Computed values

formula; space group; case; functional; remark; largest spin moment on one atom [μB]
ilmenite-type ZnSiO3; -; Ru_Si, 1 in 8; r2SCAN meta-GGA; doubtful; 1.267
Ba2CuP2O8; -; film, in (001) orientation,, about 13 Å thick; HISS; not the ground state; 0.795
LiO2Cl; -; S substituting for Cl in a sheet, 1 in 8; HSE06 hybrid DFT; doubtful: two programs disagree under PBEsol; 0.361
iron mercury oxide FeHgO; No. 12; (1 0 0) surface plane, 4.3 Å film; LDA+U; -; 3.525
Hf2TiVO8; Imm2; -; r2SCAN meta-GGA; -; 0.985
RbSmSe2; R-3m; (11-20) surface, 4.3 Å film; r²SCAN+SOC; -; 5.033
nickel silver fluoride NiAgF2; No. 166; (11-20) surface plane, 8.7 Å film; DFT (PBEsol); -; 1.647
SrCaMnSe3; Cmcm; -; r2SCAN meta-GGA; not the ground state; 4.327
chromium oxide CrO2; No. 62; -; HSE06 hybrid DFT; -; 2.191
chalcopyrite CuInSe2; No. 122; Ni_Cu, 10% Ni; DFT (PBEsol); -; 0.574
hafnium tungsten titanium oxide Hf2WTiO8; No. 44; -; r2SCAN meta-GGA; -; 0.843
sodium manganese chloride Na2Mn3Cl8; No. 166; -; LDA+U; -; 4.573
silver copper fluoride Ag2Cu3F8; No. 12; (1 1 0) surface plane, 5.1 Å film; HSE06 hybrid DFT; -; 0.824
AcMnOTe2; No. 12; -; sX-LDA; not the ground state; 4.653
ruthenium iridium oxide Ru2IrO6; -; film, in (0001) orientation,, about 8 Å thick ({111} on the underlying cubic axes), with Se for the outermost O; HSE06 hybrid DFT; -; 1.203
calcium vanadium oxide Ca2VO4; No. 55; (0 1 0) surface plane, 13.7 Å film; TASK; -; 1.137
barium uranium silver sulfide Ba3UAgS6; No. 167; -; rVV10+U; -; 1.317
AgNCO; No. 11; Re_Ag, 1 in 8; HSE06 hybrid DFT; doubtful: the result may have an error that comes from the set-up or the analysis; 2.094
chromium titanium niobium nitride CrTi2NbN4; No. 160; neutral N_i, 32-atom cell; HISS; -; 2.501
silver copper fluoride AgCuF6; No. 148; (11-20) surface plane, 10.5 Å film; HISS; doubtful; 1.326
indium chromium oxide InCrO3; No. 62; (1 0 0) surface plane, 10.7 Å film; DFT (PBEsol); not the ground state; 2.456
Ba3SrNb2O9; P-3m1; C substituting for O (6-fold site), 1 in 18; r2SCAN meta-GGA; doubtful; 1.233
calcium manganese tin oxide CaMn2SnO6; No. 146; -; r²SCAN+rVV10; -; 4.065
double perovskite Sr2AlNbO6; -; Ru_Nb, 1 in 4; DFT (PBEsol); doubtful: two programs disagree under PBEsol; 1.421